## SiCl4 adsorbed on fluorinated monoclinic HfO2(-111), with 18.3 F per nm², coverage 0.76 per nm², intact
RPA+rSE@PBEsol//r2SCAN+rVV10 results
remark: not checked against measurements; the surface is metastable, as it has a lower form
adsorption energy (negative if bound): -0.42 eV

## SiHCl3 on (2×1) Si0.5Ge0.5(100) with the dimer dangling bonds saturated by chlorine, one Cl per dimer atom, coverage 0.82 per nm², intact
RPBE-D3//r2SCAN+rVV10 results
remark: not checked against measurements; one random arrangement of the alloy
adsorption energy (negative if bound): -0.26 eV

## CH3CHCH2 on the (211) surface of rhodium
rev-vdW-DF2 results
remark: this method missed its lab check
adsorption energy (negative if bound): -1.68 eV
formation energy (against CH4(g) and H2(g)): 1.15 eV

## NF3 on bare tetragonal rutile TiO2(110), coverage 0.87 per nm², intact
HSE06-D3//r2SCAN+rVV10 results
remark: not checked against measurements; depends on the slab's thickness
adsorption energy (negative if bound): -0.40 eV